DFT results

Formula, Space group, Case, experiment, Method, Remark, Static dielectric constant ε_0
CdSnO3, P2_1/m, -0.75% uniaxial strain along [010], -, DFT-PBEsol, doubtful, 10.4
Li2Ca2BrCl5, P1, -, -, DFT-r2SCAN, -, 8.7
SrCa3O4, Pm-3m, +1% biaxial strain in the (001) plane, -, DFT-r2SCAN, -, 19.9
Ba2SrS3, Immm, -, -, DFT-PBEsol, -, 14.1
KTaO3, Pm-3m, -, "static permittivity = 243 (cubic perovskite, at 1 MHz)", DFT-PBEsol, doubtful: two programs disagree under PBEsol, 493.9
Ba2LuSbO6, Fm-3m, -, -, DFT-PBEsol, -, 24.3
Ga5AlN6, P3m1, -, -, DFT-PBEsol, -, 10.1
Li2HfN2, P-3m1, -, -, DFT-PBEsol, -, 31.4
NaGeCl3, R3c, +0.75% biaxial strain in the (0001) plane, -, DFT-r2SCAN, -, 4.7
BaCaPd2O6, Amm2, -, -, r²SCAN+D3(BJ), doubtful, 17.8
ScInAlN3, P3m1, -, -, DFT-PBEsol, -, 33.8
SnHfSi2O8, Cmm2, -, -, DFT-PBEsol, -, 23.4
SrBe2PAs, I4mm, -, -, DFT-PBEsol, doubtful, 30.6
BeZn3Se4, Pm, -, -, DFT-r2SCAN, -, 8.9
Rb2MgThSe4, P2/m, -, -, DFT-PBEsol, -, 13.1
In6WO12, R-3, -3% biaxial strain in the (0001) plane, -, DFT-r2SCAN, -, 29.5
SrSbAsO6, P312, -, -, DFT-r2SCAN, -, 9.3
AlB2PAs2, Imm2, -, -, DFT-PBEsol, doubtful, 11.3
Fr2KBr3, P-3m1, -, -, DFT-r2SCAN, -, 5.4
LiZn2AlSe4, I-4, -, -, DFT-r2SCAN, -, 8.3
ordered ZnTe0.5Se0.5, Cm, +2.4% biaxial strain in the (001) plane, -, DFT-PBEsol, doubtful, 9.8
Bi2TaNbO8, C2, -, -, r²SCAN+D3(BJ), -, 52.7
RbC2O2, C2/m, -, -, DFT-r2SCAN, doubtful: it relaxed to a cell whose proportions differ from the given one's by over 8%, 5.5
CsK2BiF6, R3, at 6 GPa, -, DFT-PBEsol, -, 5.9
Cs3Au2Br, P4/mmm, -, -, r²SCAN+D3(BJ), -, 7.6
BaScAgSe3, Cmcm, -, -, DFT-PBEsol, doubtful, 25.4
La2Pd2O5, P42/m, -, -, DFT-r2SCAN, -, 17.6
KTlO2, P6_3/mmc, -, -, r²SCAN+D3(BJ)-ATM, -, 12.2
antifluorite Mg2C, -, "+2.25% biaxial strain in the (110) plane, other dimensions held", -, DFT (LDA), -, 17.8
Ba2ZnH6, P-3m1, "+2.4% biaxial strain in the (0001) plane, other dimensions held", -, DFT-r2SCAN, -, 17.3
R-Nb2O5, C2/m, +3.6% shear strain between [010] and [001], unstrained Nb2O5 (amorphous): static permittivity = 40, DFT-r2SCAN, -, 21.7
BeMgCd2Te4, P-42m, "+1.6% biaxial strain in the (001) plane, other dimensions held", -, DFT-PBEsol, -, 10.6